Computed values

We ran PBE0-D3(BJ)/SMD//B3LYP-D4 on the breaking of the Ge-H bond by aqueous OH⁻ in germanium modeled as the cluster GeH(GeH3)F-H (3 further explicit waters, etchant at 1 mol/L, an alternative to the lowest path found, associative path) (remark: this method missed its lab check; rough, as a constrained structure stands in for a saddle; ωB97M-V's barriers for Ge and SiGe are far above those from measured etch rates) and found that its Gibbs energy barrier at 25 °C (largest rise from the reactants or any minimum reached first) is 96.4 kJ/mol.

When the aqueous cleavage of the Si-H bond of Si(AsH2)(SiH3)(OH)-H (a cluster model of silicon with arsenic) by water (3 further explicit waters, in pure water, an alternative to the lowest path found, associative path) is calculated with LC-ωPBE-D3(BJ)/SMD//B3LYP-D4 (remark: this method missed its lab check), the Gibbs energy barrier at 25 °C (largest rise from the reactants or any minimum reached first) is 107.0 kJ/mol.

When the aqueous cleavage of the Si-F bond of SiF3-F by H3PO4 (3 further explicit waters, etchant at 1 mol/L, associative path) is calculated with ωB97M-V/SMD//B3LYP-D4 (remark: this method missed its lab check), the Gibbs energy barrier at 25 °C (largest rise from the reactants or any minimum reached first) is 57.0 kJ/mol and the log10 of the Eyring rate per bond in s⁻¹ (25 °C, 1 mol/L of etchant) is 2.8.

We ran LC-ωPBE-D3(BJ)/SMD//B3LYP-D4 on Si–O bond breaking by H3PO4(aq) in the oxide of SiGe modeled as a Si(OH)3-OGe(OH)3 cluster (3 further explicit waters, etchant at 1 mol/L, associative path) (remark: this method missed its lab check) and found that its Gibbs energy barrier at 25 °C (largest rise from the reactants or any minimum reached first) is 63.8 kJ/mol and its log10 of the Eyring rate per bond in s⁻¹ (25 °C, 1 mol/L of etchant) is 1.6.

We ran PBE0-D3(BJ)/SMD//B3LYP-D4 on the aqueous cleavage of the Si-Ge bond of Si(OSiH3)3-GeH3 (a cluster model of SiGe under its native oxide) by water (3 further explicit waters, in pure water, associative path) (remark: this method missed its lab check; ωB97M-V's barriers for Ge and SiGe are far above those from measured etch rates) and found that its Gibbs energy barrier at 25 °C (largest rise from the reactants or any minimum reached first) is 94.9 kJ/mol and its log10 of the Eyring rate per bond in s⁻¹ (25 °C, in pure water) is -3.8.

We ran ωB97M-V/SMD//B3LYP-D4 on H3O⁺-assisted cleavage of the Ti–N bond in Ti(OH)3-NH2 (a model cluster for the oxidized titanium nitride surface) by HF in water (3 further explicit waters, etchant at 1 mol/L, its parts already together, a path on which the metal first binds the new group) (remark: this method missed its lab check; the metal has fewer neighbors than in many solids, so may react far more easily than its film; the metal may hold too few waters; ωB97M-V's barriers on metals are below measured ones) and found that its Gibbs energy barrier at 25 °C (largest rise from the reactants or any minimum reached first) is 43.3 kJ/mol and its log10 of the Eyring rate per bond in s⁻¹ (25 °C, 1 mol/L of preassociated etchant) is 5.2.

We ran ωB97M-V/SMD//B3LYP-D4 on aqueous-phase scission of the germanium–tellurium bond in GeH2(OH)-TeGeH3 (a molecular model for GeTe) by HF (3 further explicit waters, etchant at 1 mol/L, an alternative to the lowest path found, associative path) (remark: this method missed its lab check) and found that its Gibbs energy barrier at 25 °C (largest rise from the reactants or any minimum reached first) is 67.8 kJ/mol.

We ran PBE0-D3(BJ)/SMD//B3LYP-D4 on the Si-O bond-breaking step in wet etching of a silylated oxide or low-k film by aqueous NH2O⁻ (cluster model Si(CH3)3-OSi(OH)3) (3 further explicit waters, etchant at 1 mol/L, associative path) (remark: this method missed its lab check) and found that its Gibbs energy barrier at 25 °C (largest rise from the reactants or any minimum reached first) is 102.3 kJ/mol and its log10 of the Eyring rate per bond in s⁻¹ (25 °C, 1 mol/L of etchant) is -5.1.

When the aqueous cleavage of the Ge-N bond of Ge(OH)3-NHGeH3 (a cluster model of germanium oxynitride) by F⁻ (3 further explicit waters, etchant at 1 mol/L, associative path) is calculated with LC-ωPBE-D3(BJ)/SMD//B3LYP-D4 (remark: this method missed its lab check), the Gibbs energy barrier at 25 °C (largest rise from the reactants or any minimum reached first) is 54.8 kJ/mol and the log10 of the Eyring rate per bond in s⁻¹ (25 °C, 1 mol/L of etchant) is 3.2.

When the reaction of the SiO2 model cluster Si(OSiH3)F2-OSiH3 with OH⁻ and N(CH3)4⁺ in water that breaks the Si–O bond (3 further explicit waters, etchant at 1 mol/L, its parts already together, associative path) is calculated with PBE0-D3(BJ)/SMD//B3LYP-D4 (remark: this method missed its lab check), the Gibbs energy barrier at 25 °C (largest rise from the reactants or any minimum reached first) is 58.1 kJ/mol and the log10 of the Eyring rate per bond in s⁻¹ (25 °C, 1 mol/L of preassociated etchant) is 2.6.

We ran LC-ωPBE-D3(BJ)/SMD//B3LYP-D4 on the aqueous reaction of the OH⁻ ion with Ge(OH)3-NHGe(OH)3 (a model cluster for the oxidised surface of germanium nitride) that breaks the Ge–N bond (3 further explicit waters, etchant at 1 mol/L, associative path) (remark: this method missed its lab check) and found that its Gibbs energy barrier at 25 °C (largest rise from the reactants or any minimum reached first) is 24.7 kJ/mol and its log10 of the Eyring rate per bond in s⁻¹ (25 °C, 1 mol/L of etchant) is 8.5.

We ran r²SCAN-D4/SMD//B3LYP-D4 on the SiF3-OAs(OH)2 + OH⁻ reaction in water (Si–O cleavage, cluster model of arsenic-doped oxide) (3 further explicit waters, etchant at 1 mol/L, a second alternative to the lowest path found, associative path) (remark: this method missed its lab check) and found that its Gibbs energy barrier at 25 °C (largest rise from the reactants or any minimum reached first) is 53.4 kJ/mol.

When the aqueous cleavage of the Ge-O bond of GeF3-OGe(OH)3 (a cluster model of GeO2) by H2O2 (keeping its O-O bond) (3 further explicit waters, etchant at 1 mol/L, an alternative to the lowest path found, associative path) is calculated with r²SCAN-D4/SMD//B3LYP-D4 (remark: this method missed its lab check; rough, as a constrained structure stands in for a saddle), the Gibbs energy barrier at 25 °C (largest rise from the reactants or any minimum reached first) is 42.8 kJ/mol.

When the oxidation of the Si–H bond in the silicon cluster model Si(SiH3)2F–H by peracetic acid in water (3 further explicit waters, etchant at 1 mol/L, multistep oxidation) is calculated with PBE0-D3(BJ)/SMD//B3LYP-D4 (remark: this method missed its lab check), the Gibbs energy barrier at 25 °C (largest rise from the reactants or any minimum reached first) is 71.3 kJ/mol and the log10 of the Eyring rate per bond in s⁻¹ (25 °C, 1 mol/L of etchant) is 0.3.

We ran ωB97M-V/SMD//B3LYP-D4 on Si-O bond breaking by H3PO4 in the water-solvated Si(CH3)2F-OSiH3 cluster model of a low-permittivity organosilicate (3 further explicit waters, etchant at 1 mol/L, associative path) (remark: this method missed its lab check) and found that its Gibbs energy barrier at 25 °C (largest rise from the reactants or any minimum reached first) is 89.8 kJ/mol, its log10 of the Eyring rate per bond in s⁻¹ (25 °C, 1 mol/L of etchant) is -2.9 and its log10 of the second-order Eyring rate constant per bond in L mol⁻¹ s⁻¹ (25 °C, dilute limit) is -2.9.

We ran PBE0-D3(BJ)/SMD//B3LYP-D4 on the aqueous oxidation of the Si-Si bond of SiH2(OH)-Si(GeH3)3 (a cluster model of SiGe) by HO2⁻ (3 further explicit waters, etchant at 1 mol/L, multistep oxidation) (remark: this method missed its lab check) and found that its Gibbs energy barrier at 25 °C (largest rise from the reactants or any minimum reached first) is 37.5 kJ/mol and its log10 of the Eyring rate per bond in s⁻¹ (25 °C, 1 mol/L of etchant) is 6.2.

When the aqueous cleavage of the B-O bond of B(OH)2-OSi(OH)3 (a cluster model of borosilicate glass) by F⁻ (3 further explicit waters, etchant at 1 mol/L, associative path) is calculated with ωB97M-V/C-PCM//B3LYP-D4 (remark: this method missed its lab check), the Gibbs energy barrier at 25 °C (largest rise from the reactants or any minimum reached first) is 65.2 kJ/mol and the log10 of the Eyring rate per bond in s⁻¹ (25 °C, 1 mol/L of etchant) is 1.4.

When the HF-mediated hydrolysis of the Si–Br bond on halogen-etched silicon in aqueous media (cluster model: Si(SiH3)3–Br) (3 further explicit waters, etchant at 1 mol/L, an alternative to the lowest path found, direct path with no adduct) is calculated with DLPNO-CCSD(T)/CBS//B3LYP-D4 plus ωB97M-V/SMD solvation (remark: this method missed its lab check), the Gibbs energy barrier at 25 °C (largest rise from the reactants or any minimum reached first) is 59.4 kJ/mol.

We ran r²SCAN-D4/SMD//B3LYP-D4 on the aqueous oxidation of the Si-Si bond of Si(SiH3)(SnH3)(OH)-SiH3 (a cluster model of SiGeSn) by peracetic acid (3 further explicit waters, etchant at 1 mol/L, multistep oxidation) (remark: this method missed its lab check) and found that its Gibbs energy barrier at 25 °C (largest rise from the reactants or any minimum reached first) is 56.8 kJ/mol and its log10 of the Eyring rate per bond in s⁻¹ (25 °C, 1 mol/L of etchant) is 2.8.

We ran LC-ωPBE-D3(BJ)/SMD//B3LYP-D4 on aqueous Si-N acid hydrolysis of Si(NH2)3-NHSi(NH2)3 (SiN cluster model) with H3O⁺ (3 further explicit waters, etchant at 1 mol/L, associative path) (remark: this method missed its lab check; probably overstates the barrier, as another protonated group would leave first; another path, with a much lower barrier, may be taken instead; ωB97M-V's Si-N barriers are far below those from measured etch rates) and found that its Gibbs energy barrier at 25 °C (largest rise from the reactants or any minimum reached first) is 56.3 kJ/mol and its log10 of the Eyring rate per bond in s⁻¹ (25 °C, 1 mol/L of etchant) is 2.9.

We ran ωB97M-V/SMD//B3LYP-D4 on the cleavage of the Si-N bond in SiH(NH2)2-NHSiH3 (a model cluster for hydrogen-rich silicon nitride or polysilazane) by aqueous H3PO4 (3 further explicit waters, etchant at 1 mol/L, associative path) (remark: this method missed its lab check; probably overstates the barrier, as another protonated group would leave first; ωB97M-V's Si-N barriers are far below those from measured etch rates) and found that its Gibbs energy barrier at 25 °C (largest rise from the reactants or any minimum reached first) is 24.4 kJ/mol and its log10 of the Eyring rate per bond in s⁻¹ (25 °C, 1 mol/L of etchant) is 8.5.

We ran PBE0-D3(BJ)/SMD//B3LYP-D4 on the aqueous cleavage of the In-O bond of In(OH)2(H2O)-OZn(OH)(H2O)2 (a cluster model of an oxide of In, Ga, Zn or Sn, such as IGZO or ITO) by HF with H3O⁺ (3 further explicit waters, etchant at 1 mol/L, its parts already together, an alternative to the lowest path found, a path on which the metal first binds the new group) (remark: this method missed its lab check; the metal has fewer neighbors than in many solids, so may react far more easily than its film; the metal may hold too few waters; ωB97M-V's barriers on metals are below measured ones; forms with a further bridge, which can be much lower, were left out) and found that its Gibbs energy barrier at 25 °C (largest rise from the reactants or any minimum reached first) is 39.3 kJ/mol.

When the aqueous cleavage of the Si-Si bond of SiH3-SiH3 (a cluster model of silicon) by water (helped by H3PO4) (3 further explicit waters, etchant at 1 mol/L, direct path with no adduct) is calculated with PBE0-D3(BJ)/SMD//B3LYP-D4 (remark: this method missed its lab check), the Gibbs energy barrier at 25 °C (largest rise from the reactants or any minimum reached first) is 138.1 kJ/mol and the log10 of the Eyring rate per bond in s⁻¹ (25 °C, 1 mol/L of etchant) is -11.4.

We ran LC-ωPBE-D3(BJ)/SMD//B3LYP-D4 on the aqueous cleavage of the Si-O bond of Si(OH)2-O in the ring Si(OH)2O(Si(OH)2O) (a cluster model of strained SiO2) by H3PO4 (3 further explicit waters, etchant at 1 mol/L, an alternative to the lowest path found, associative path) (remark: this method missed its lab check; a structure keeps a stray imaginary mode) and found that its Gibbs energy barrier at 25 °C (largest rise from the reactants or any minimum reached first) is 19.4 kJ/mol.

When water-induced Si–N bond scission in aqueous Si(CH3)2(NH2)-NHSiH3 (a molecular model of SiCN) (3 further explicit waters, in pure water, direct path with no adduct) is calculated with ωB97M-V/SMD//B3LYP-D4 (remark: this method missed its lab check; a lower path may exist; ωB97M-V's Si-N barriers are far below those from measured etch rates), the Gibbs energy barrier at 25 °C (largest rise from the reactants or any minimum reached first) is 117.2 kJ/mol and the log10 of the Eyring rate per bond in s⁻¹ (25 °C, in pure water) is -7.7.

We ran ωB97M-V/C-PCM//B3LYP-D4 on the aqueous cleavage of the Si-H bond of Si(GeH3)(SiH3)(OH)-H (a cluster model of SiGe) by F⁻ (3 further explicit waters, etchant at 1 mol/L, associative path) (remark: this method missed its lab check) and found that its Gibbs energy barrier at 25 °C (largest rise from the reactants or any minimum reached first) is 75.1 kJ/mol and its log10 of the Eyring rate per bond in s⁻¹ (25 °C, 1 mol/L of etchant) is -0.4.

We ran r²SCAN-D4/SMD//B3LYP-D4 on the aqueous cleavage of the Si-Si bond of Si(OH)2F-SiH3 (a cluster model of silicon) by OH⁻ (3 further explicit waters, etchant at 1 mol/L, associative path) (remark: this method missed its lab check) and found that its Gibbs energy barrier at 25 °C (largest rise from the reactants or any minimum reached first) is 46.8 kJ/mol and its log10 of the Eyring rate per bond in s⁻¹ (25 °C, 1 mol/L of etchant) is 4.6.

We ran ωB97M-V/SMD//B3LYP-D4 on the aqueous cleavage of the Si-O bond of Si(CH(CH3)2)(OH)2-OSiH3 (a cluster model of a low-k film or a silane's monolayer) by HF (3 further explicit waters, etchant at 1 mol/L, associative path) (remark: this method missed its lab check) and found that its Gibbs energy barrier at 25 °C (largest rise from the reactants or any minimum reached first) is 65.5 kJ/mol, its log10 of the Eyring rate per bond in s⁻¹ (25 °C, 1 mol/L of etchant) is 1.3 and its log10 of the second-order Eyring rate constant per bond in L mol⁻¹ s⁻¹ (25 °C, dilute limit) is 1.3.

We ran ωB97M-V/SMD//B3LYP-D4 on the aqueous cleavage of the Si-O bond of Si(OH)2-O in the ring Si(OH)2O(Si(OH)2O)2 (a cluster model of strained SiO2) by F⁻ (3 further explicit waters, etchant at 1 mol/L, associative path) (remark: this method missed its lab check) and found that its Gibbs energy barrier at 25 °C (largest rise from the reactants or any minimum reached first) is 50.3 kJ/mol, its log10 of the Eyring rate per bond in s⁻¹ (25 °C, 1 mol/L of etchant) is 4.0 and its log10 of the second-order Eyring rate constant per bond in L mol⁻¹ s⁻¹ (25 °C, dilute limit) is 6.1.

We ran ωB97M-V/SMD//B3LYP-D4 on the aqueous cleavage of the Ga-O bond of GaF2(H2O)-OGa(OH)2(H2O) (a cluster model of Ga2O3) by acid hydrolysis with H3O⁺ (3 further explicit waters, etchant at 1 mol/L, hydrolysis) (remark: this method missed its lab check; the metal has fewer neighbors than in many solids, so may react far more easily than its film; the metal may hold too few waters; ωB97M-V's barriers on metals are below measured ones; forms with a further bridge, which can be much lower, were left out) and found that its Gibbs energy barrier at 25 °C (largest rise from the reactants or any minimum reached first) is 41.8 kJ/mol and its log10 of the Eyring rate per bond in s⁻¹ (25 °C, 1 mol/L of etchant) is 5.5.

We ran ωB97M-V/C-PCM//B3LYP-D4 on HF2⁻-mediated cleavage of the Si–O bond of SiF2-O in cyclic SiF2O(SiH2O), a molecular model of strained SiO2, in water (3 further explicit waters, etchant at 1 mol/L, an alternative to the lowest path found, associative path) (remark: this method missed its lab check; rough, as a constrained structure stands in for a saddle) and found that its Gibbs energy barrier at 25 °C (largest rise from the reactants or any minimum reached first) is 36.0 kJ/mol.

We ran r²SCAN-D4/SMD//B3LYP-D4 on aqueous-phase scission of the aluminum–antimony bond in Al(OH)2(H2O)-SbH2 (a molecular model for AlSb) by HBr (3 further explicit waters, etchant at 1 mol/L, its parts already together, a path on which the metal first binds the new group) (remark: this method missed its lab check; the metal has fewer neighbors than in many solids, so may react far more easily than its film; the metal may hold too few waters; ωB97M-V's barriers on metals are below measured ones) and found that its Gibbs energy barrier at 25 °C (largest rise from the reactants or any minimum reached first) is 43.4 kJ/mol and its log10 of the Eyring rate per bond in s⁻¹ (25 °C, 1 mol/L of preassociated etchant) is 5.2.